| Formula | Symmetry | System | Method | Average outward movement of the atoms coordinating the defect site [Å] | Maximum atomic displacement in the host lattice [Å] |
|---|---|---|---|---|---|
| TaWSSe3 | P3m1, no. 156 | neutral W(Se) center (site 1 of 3), 24-atom cell | rev-vdW-DF2 | -0.171 | 0.183 |
| InHF2 | P4/mmm, no. 123 | neutral V(H) center, 32-atom cell | GGA-PBE | 0.205 | 0.221 |
| BeNi3Al2 | Cmmm, no. 65 | neutral Be(Ni) center (12-fold site), 24-atom cell | GGA-PBE | -0.004 | 0.095 |
| Y3Si2F | P-4m2, no. 115 | neutral V(F) center, 24-atom cell | GGA-PBEsol | 0.070 | 0.165 |
| ordered AlP0.5As0.5 | P-4m2, no. 115 | neutral Al(P) center, 32-atom cell | GGA-PBE | 0.143 | 0.232 |
| GeSi2 | P3m1, no. 156 | neutral V(Ge) center (site 2 of 2), 24-atom cell | GGA-PBEsol | -0.609 | 2.011 |
| GaAl5As6 | Pmm2, no. 25 | neutral V(Al) center (site 2 of 3), 24-atom cell | GGA-PBEsol | -0.217 | 0.305 |
| FePCl | Pmn21, no. 31 | neutral V(Cl) center, 24-atom cell | GGA-PBE | 0.091 | 0.129 |